## BaSn(AsO4)2 (space group C2/m)
the Bethe-Salpeter equation (on r2SCAN's bands) results
binding energy of the lowest singlet exciton by the Bethe-Salpeter equation: 0.778 eV
height of the first bright exciton above the lowest singlet: 0.000 meV
separation of the lowest singlet from the first that isn't dark: 0.000 meV
total oscillator strength of the first bright exciton: 0.34 per nm³
best-polarised oscillator strength of the first bright exciton: 1.0 per nm³
height of the lowest singlet exciton above the lowest triplet: 224.1 meV

## BaSrCaMoO6 (space group F-43m, cubic), gap: HSE06
the Bethe-Salpeter equation (on r2SCAN's bands) results
binding energy of the lowest singlet exciton by the Bethe-Salpeter equation: 1.029 eV
height of the first bright exciton above the lowest singlet: 584 meV
separation of the lowest singlet from the first that isn't dark: 584 meV
total oscillator strength of the first bright exciton: 1.35 per nm³
best-polarised oscillator strength of the first bright exciton: 1.3 per nm³
height of the lowest singlet exciton above the lowest triplet: 326.9 meV

## K2(NO2)(NO3) (space group P1, triclinic), gap: G0W0
the Bethe-Salpeter equation (on r2SCAN's bands) results
binding energy of the lowest singlet exciton by the Bethe-Salpeter equation: 4.424 eV
separation of the lowest singlet from the first that isn't dark: 0.000 meV
height of the lowest singlet exciton above the lowest triplet: 1088.9 meV

## K2ZnGe2O6 (space group C2221, orthorhombic), gap: HSE06
the Bethe-Salpeter equation (on r2SCAN's bands) results
binding energy of the lowest singlet exciton by the Bethe-Salpeter equation: 0.673 eV
height of the first bright exciton above the lowest singlet: 0.000 meV
separation of the lowest singlet from the first that isn't dark: 0.000 meV
total oscillator strength of the first bright exciton: 0.65 per nm³
best-polarised oscillator strength of the first bright exciton: 2.0 per nm³
height of the lowest singlet exciton above the lowest triplet: 203.4 meV

## Ba24CrTe15O72 (space group P3m1, trigonal), gap: HSE06
the Bethe-Salpeter equation (on r2SCAN's bands) results
binding energy of the lowest singlet exciton by the Bethe-Salpeter equation: 1.791 eV
height of the lowest singlet exciton above the lowest triplet: 171.7 meV

## LiNO2·H2O (space group P21/c)
the Bethe-Salpeter equation (on r2SCAN's bands) results
binding energy of the lowest singlet exciton by the Bethe-Salpeter equation: 4.366 eV
separation of the lowest singlet from the first that isn't dark: 3 meV
height of the lowest singlet exciton above the lowest triplet: 1022.0 meV

## LaTaO4 (space group Cmc21), gap: HSE06
the Bethe-Salpeter equation (on r2SCAN's bands) results
binding energy of the lowest singlet exciton by the Bethe-Salpeter equation: 0.543 eV
height of the first bright exciton above the lowest singlet: 134 meV
separation of the lowest singlet from the first that isn't dark: 134 meV
total oscillator strength of the first bright exciton: 0.50 per nm³
best-polarised oscillator strength of the first bright exciton: 1.5 per nm³
height of the lowest singlet exciton above the lowest triplet: 49.7 meV

## Cs2CaH4 (space group I4/mmm), gap: HSE06
the Bethe-Salpeter equation (on r2SCAN's bands) results
binding energy of the lowest singlet exciton by the Bethe-Salpeter equation: 0.860 eV
height of the first bright exciton above the lowest singlet: 0.000 meV
separation of the lowest singlet from the first that isn't dark: 0.000 meV
total oscillator strength of the first bright exciton: 2.83 per nm³
best-polarised oscillator strength of the first bright exciton: 4.2 per nm³
height of the lowest singlet exciton above the lowest triplet: 320.1 meV